Calculated properties

Q: What does PBE give for the (001) surface of Zr2GeSi3 (space group C2/m) (22.3 Å film)?
A: The γ$_{surf}$ is 1.24 J m⁻².